Simulation summary

- NbS4Ta (#156), (4+4) SL: r2SCAN+D3(BJ) formation energy -1.3 eV/atom
- BrClNP (#8), (1+1) SL: PBEsol+D3(BJ) (remark: doubtful) mean electron effective mass 4.58 m_e
- AuC4CuRb2 (#123), (2+2) SL: r2SCAN (remark: doubtful: differences from other cells or methods may come from unequal k-meshes, smearings or other settings) reflectance at 589 nm 17.79 %, refractive index at 589 nm 2.458, extinction coefficient at 589 nm 0.012
- STi3 (#63): PBEsol formation energy -1.0 eV/atom
- monoclinic barium bismuthate (#12): PBEsol computed band gap 0.0 eV
- AlGaSSe2 (#44), (1+1) SL: MN12-L median energy of the optical transitions 6.378 eV
- PbPdY2 (#11): PBEsol volume 25 Å³/atom
- Al2NbTi (#123), (2+2) SL: PET-OMat-S (machine-learned potential) bulk modulus 126 GPa